First-principles data

DFT (LDA) gives Mg2TiSiO6 (space group R3) (+1.6% biaxial strain in the (10-10) plane) an electron effective mass m* of 1.98 m₀.